Compound	Functional	Remark	Electronic energy of reaction [eV]	Reaction free energy at 200 °C with each gas at 1 bar [eV]	Reaction free energy at 300 °C with each gas at 1 bar [eV]	Reaction free energy at 400 °C with each gas at 1 bar [eV]
reaction Ru(C2H5)Cp(CO)2(g) + 19/3 O3(g) → Ru(s) + 7 CO2(g) + 2 CO(g) + 5 H2O(g)	optB88-vdW//rev-vdW-DF2	this method missed its lab check, putting depositions too far uphill	-46.53	-50.79	-51.71	-52.62